First-principles data

HSE run on Sr2MgSb2(100) surface (Cmc2_1, #36), 7.1 Å thick film finished: electron affinity = 3.27 eV
HISS run on Ga2Al3PAs4(11-20) surface (R3m, #160), 8.0 Å thick film finished: calculated band gap = 2.06 eV
LDA run on Ga6Al15SiP20 (Cm, #8) finished: calculated widest gap near the Fermi level = 1.067 eV, calculated gap between filled and empty levels = 0.000 eV
OFR2 run on Co20Al3B6 (Fm-3m, #225), S-for-B substitution, site fraction 1/6 finished: density of states within about 0.4 eV of the Fermi level = 0.926 states/eV per atom, spin polarisation near the Fermi level = -39.24 %, net spin moment of the cell = 16.97 μB, largest spin moment on one atom = 1.223 μB
GGA-PBEsol run on FeCo14Ge (P4/mmm), neutral Co vacancy (site 1 of 5), 32-atom cell finished: density of states within about 0.4 eV of the Fermi level = 1.279 states/eV per atom, spin polarisation near the Fermi level = -53.60 %, net spin moment of the cell = 45.33 μB, largest spin moment on one atom = 2.411 μB
AK13 run on Rb2SiS3 (C2/m, #12), Se-for-S substitution (site 1 of 3), doped with 16.7% selenium finished: calculated widest gap near the Fermi level = 3.924 eV, calculated gap between filled and empty levels = 3.924 eV
GGA-PBEsol run on MnFe8(100) surface (I4/mmm, #139), 8.4 Å thick film finished: surface energy = 3.16 J/m2
BEEF-vdW run on RhCoPt2(11-20) surface (R-3m, #166), 8.1 Å thick film finished: work function = 5.17 eV
SG4 run on ZrBi (P4/nmm), (001) surface, 12.6 Å film finished: density of states within about 0.2 eV of the Fermi level = 0.637 states/eV per atom
LDA run on Y2GeCl2 (R-3m, #166), 2D sheet, 3-layer slab finished: ionization potential = 4.58 eV
SevenNet-0 (machine-learned potential) run on Ti5Cu (Cmmm, #65) finished: bulk modulus = 105 GPa
GGA-PBEsol run on Ga2BN3(100) surface (Imm2, #44), 7.4 Å thick film finished: calculated band gap = 1.77 eV
HSE run on Zn2Si2PAs3 (C2, #5), In-for-Si substitution, site fraction 1/12 finished: calculated widest gap near the Fermi level = 1.727 eV, calculated gap between filled and empty levels = 0.000 eV
r²SCAN run on ZnHfO3 (R-3, #148) (remark: doubtful) finished: hole mass (harmonic mean over directions) = 1.613 m_e
r²SCAN run on tetragonal lanthanum vanadate, Ca-for-La substitution, site fraction 1/6 finished: lattice constant a = 7.433 Å, lattice constant c = 6.537 Å, mean distance from the doped site to its 8 nearest neighbours = 2.496 Å, change in volume per atom = -1.010 %
r²SCAN run on BeV2O6 (C2, #5), neutral O vacancy (site 1 of 3), 36-atom supercell, referenced to the pure elements finished: formation energy = 3.41 eV
HSE run on cubic rubidium magnesium chloride finished: calculated widest gap near the Fermi level = 5.644 eV, calculated gap between filled and empty levels = 5.644 eV
SG4 run on WMoRu6 (P-3m1), neutral Mo-on-W antisite, 48-atom cell finished: density of states within about 0.4 eV of the Fermi level = 1.000 states/eV per atom
r²SCAN run on Y3MoO6 (R-3), Ti substituting for Y, 8.33% Ti (remark: doubtful) finished: lattice constant a = 9.431 Å, lattice constant c = 10.80 Å, mean distance from the doped site to its 6 nearest neighbours = 2.132 Å, change in volume per atom = -1.922 %
r²SCAN run on SbP5(001) surface (P2_1/m, #11), 10.8 Å thick film finished: mean distance to the nearest neighbour = 2.261 Å, distance between the film's outermost nuclei = 10.72 Å, shortest distance between two atoms = 2.187 Å
HSEsol run on AgZn4In (F-43m, #216) (remark: doubtful) finished: density of states within about 0.4 eV of the Fermi level = 0.301 states/eV per atom
AM05 run on Cs4RhO4 (C2/m, #12) finished: largest spin moment on one atom = 1.489 μB
r²SCAN run on SrCuMnSe3 (Cmcm, #63) finished: volume = 21.9 Å³/atom
PBEsol+SOC run on Gd2Au2Sn (P4/mbm, #127) finished: density of states within about 0.2 eV of the Fermi level = 0.678 states/eV per atom, largest spin moment on one atom = 6.738 μB, largest orbital moment on one atom, in size = 0.074 μB